(100) Ag3Sb surface (Pmmn), d_slab = 4.9 Å; DFT (PBE); work function: 4.3 eV
ordered MgSn0.75Si0.25N2 (R3m); PET-OMAD-S (machine-learned potential); formation energy: -0.5 eV/atom